## Cu$_{2}$CaSi (space group R$\bar{3}$m)
optB86b-vdW results
density of states within about 0.2 eV of the Fermi level: 0.334 states/eV per atom
mean Fermi velocity: 6.937 10⁵ m/s

## ReSSe (space group C2/m)
optPBE-vdW results
density of states within about 0.2 eV of the Fermi level: 0.784 states/eV per atom
shear modulus (Hill average): 27.25 GPa
Young's modulus (Hill average): 66.43 GPa
Poisson's ratio (Hill average): 0.219

## Hf$_{3}$ON (space group R3m)
r²SCAN+D3(BJ)-ATM results
density of states within about 0.2 eV of the Fermi level: 0.347 states/eV per atom

## Ti2PtPd (space group P4/mmm)
PBEsol results
density of states within about 0.2 eV of the Fermi level: 1.083 states/eV per atom
mean Fermi velocity: 3.844 10⁵ m/s
shear modulus (Hill average): 78.82 GPa
Young's modulus (Hill average): 208.6 GPa
elastic constant C11: 251.2 GPa
elastic constant C12: 170.2 GPa

## Pd$_{3}$Te$_{2}$ (space group R32)
LDA (VWN) results
density of states within about 0.2 eV of the Fermi level: 0.341 states/eV per atom

## NbMoVS$_{6}$ (space group Cm), (001)-plane biaxial strain: +2%
LDA results
density of states within about 0.2 eV of the Fermi level: 0.486 states/eV per atom
energy relative to the unstrained cell: 11.03 meV/atom
mean in-plane stress, positive in tension: 4.753 GPa

## PbGeSi$_{3}$ (space group R3m), in the SnGeSi$_{3}$ lattice
r²SCAN+rVV10 results
density of states within about 0.2 eV of the Fermi level: 0.108 states/eV per atom

## Pt$_{5}$Mg (space group Cmmm), under uniaxial strain of +1.5% in the [100] direction, other dimensions fixed
r²SCAN+SOC results
density of states within about 0.2 eV of the Fermi level: 0.768 states/eV per atom

## WFe (space group Cmmm)
PBEsol results
density of states within about 0.2 eV of the Fermi level: 1.151 states/eV per atom

## Zn$_{4}$ScCa (space group Pmmm), (001)-plane biaxial strain: -2%
PBEsol results
density of states within about 0.2 eV of the Fermi level: 0.568 states/eV per atom
energy relative to the unstrained cell: 6.210 meV/atom
mean in-plane stress, positive in tension: -2.763 GPa

## Sc$_{3}$CdC (space group Pm$\bar{3}$m)
PBEsol results
density of states within about 0.2 eV of the Fermi level: 1.371 states/eV per atom
shear modulus (Hill average): 50.46 GPa
Young's modulus (Hill average): 129.5 GPa
elastic constant C11: 143.4 GPa
elastic constant C12: 77.64 GPa
elastic constant C44: 67.23 GPa

## NiAlGe (space group F-43m)
LDA results
density of states within about 0.2 eV of the Fermi level: 0.332 states/eV per atom
mean Fermi velocity: 9.138 10⁵ m/s